bare (111) face of copper, reaction C4H7O2* + H2 → nPrCOOH + H* at a full inhibitor layer of butanoic acid (bound by nPrCOOH → C4H7O2* + ½ H2; 6.1 per nm²), 1.48 nm² surface unit cell by RPBE//r2SCAN+rVV10 (remark: r2SCAN+rVV10 missed its lab check on layers' densities and losses) -> reaction barrier from the adsorbed state 0.34 eV, apparent activation energy relative to the separated reactants 0.80 eV, ΔE, separated reactants → adsorbed products -0.10 eV, E(separated products) − E(separated reactants) -1.88 eV, by-product desorption energy -1.78 eV
clean, unfunctionalized surface of amorphous HfO$_{2}$, tetrakis(dimethylamido)hafnium adsorbed on a full inhibitor layer of aniline (bound by aniline → C6H6N* + H*; 1.7 per nm²), less one molecule per cell,, 1.19 nm² surface unit cell by transition-state theory on rev-vdW-DF2//r2SCAN+rVV10 (remark: not checked against measurements; one patch of a glass that a learned potential made; the reference layer relaxed to a lower form; with estimated vibrations) -> Arrhenius activation energy of molecular desorption at 250 °C 2.46 eV, log10(k$_{des}$/s⁻¹) for molecular desorption at 150 °C -6.3, log10(k$_{des}$/s⁻¹) for molecular desorption at 250 °C -0.7, log10(k$_{des}$/s⁻¹) for molecular desorption at 350 °C 3.1
bare (110) face of tungsten, HfI4 adsorbed on a full inhibitor layer of butanethiol (bound by BuSH → C4H9S* + ½ H2; 6.1 per nm²), less one molecule per cell,, 1.48 nm² surface unit cell by r2SCAN+rVV10 (remark: not checked against measurements; the reference layer relaxed to a lower form) -> E$_{ads}$ of the molecule (negative = bound) -0.55 eV
non-crystalline Ta$_{2}$O$_{5}$ with 4.7 OH nm⁻², on which O-H* + MoO$_{2}$Br$_{2}$ → O-MoO$_{2}$Br* + HBr has taken place, reaction MoO2Br* + H2 → MoHO2* + HBr, 1.27 nm² surface unit cell by r2SCAN+rVV10 (remark: not checked against measurements; one patch of a glass that a learned potential made; the adsorbed and transition states count from slightly different forms of the surface; the precursor's own reaction is doubtful; the slab has a lower form) -> reaction barrier from the adsorbed state 1.53 eV